Computed values

Ba<sub>5</sub>Mg (space group P4/mmm) | PET-OMat-S (machine-learned potential) (remark: without LO-TO splitting) | highest zone-center phonon frequency 145 cm-1